Calculated properties

compound & symmetry & system & functional & remark & CBM depth below vacuum [eV] & measured \\
\hline
SnO (tin(II) oxide) & Pca2$_1$ & two-dimensional crystal, layer number N = 1 & hybrid DFT (HSE06) & - & 2.37 & SnO (P4/nmm): electron affinity 3.8 eV (printed film about 4 nm thick, UPS) \\
BaO$_6$Cl$_2$(010) slab & Fdd2 & film thickness 6.7 Å & hybrid DFT (HSE06) & - & 1.12 & - \\
hexagonal lanthanum tribromide(0001) slab & P6$_3$/m & film thickness 6.7 Å & r2SCAN+D4 & - & 3.60 & - \\
In$_2$Te$_5$ (diindium pentatelluride) & C2/m & two-dimensional crystal, 2 layers thick & r2SCAN+D3(BJ) & - & 3.99 & - \\
ordered W$_{0.75}$Mo$_{0.25}$STe & - & sulfur-site iodine (site 2 of 2) in a sheet, substitution level 1/12 & hybrid DFT (HSE06) & doubtful & 3.91 & - \\
SrBiO3 & - & (11-20) film, about 12 Å thick (on the ordered crystal's own axes), with S for the outermost O & DFT (PBEsol) & - & 5.24 & - \\
TlCO2H & Pnna & (001) surface, 5.8 Å film & DFT (r2SCAN) & - & 3.50 & - \\
LaCN$_2$F(100) slab & Cmcm & film thickness 7.7 Å & sX-LDA & - & 1.71 & - \\
Rb$_2$PoBr$_6$(111) slab & Fm-3m & film thickness 18.7 Å & DFT (PBEsol) & - & 3.97 & - \\
AgBS$_2$ & - & thin film exposing the (001) face, about 9 Å thick, orientation given in the ordered crystal's axes, with oxygen in place of the outermost sulfur & HSE12 & - & 3.92 & - \\
CuZnGaSe$_3$(010) slab & Cm & film thickness 5.9 Å & MS1 & - & 3.94 & - \\
tetragonal silver tantalate(100) slab & - & film thickness 11.0 Å & mTASK & - & 2.17 & - \\
ordered AlP$_{0.5}$As$_{0.25}$Sb$_{0.25}$(11-20) slab & P3m1 & film thickness 8.0 Å & BEEF-vdW & - & 4.00 & - \\
Rb$_2$Se$_5$(010) slab & C2/m & film thickness 8.5 Å & DFT (PBEsol) & - & 3.33 & - \\
K$_2$Ag$_2$GeSe$_4$(010) slab & Fddd & film thickness 10.2 Å & DFT (r2SCAN) & - & 3.50 & - \\
Cs$_2$NaTiCl$_6$(110) slab & Fm-3m & film thickness 10.9 Å & DFT (r2SCAN) & - & 4.23 & - \\
InCl$_3$ (indium trichloride) & - & two-dimensional crystal & DFT (PBEsol) & - & 4.15 & - \\
ordered Sr$_{0.8}$Ca$_{0.2}$Te(110) slab & I4/mmm & film thickness 6.6 Å & r2SCAN+D4 & - & 2.41 & - \\
Sc$_2$BiSbTe$_6$ & Pm & two-dimensional crystal, 2 layers thick & HSE06+D3 & doubtful & 3.36 & - \\
alpha-ruthenium tetraphosphide(010) slab & P2$_1$/c & film thickness 11.6 Å & DFT (PBEsol) & - & 4.99 & - \\
Ga$_4$NP$_2$As(010) slab & Cm & film thickness 3.7 Å & HSE12 & - & 3.01 & - \\
LuTlS$_2$(11-20) slab & R-3m & film thickness 5.8 Å & DFT (PBEsol) & - & 3.38 & - \\
MgCuInTe3 & Cm & (010) surface, 6.6 Å film & HSE03 & - & 3.94 & - \\
high-temperature barium metagermanate(100) slab & - & film thickness 4.6 Å & HSE12 & - & 1.21 & - \\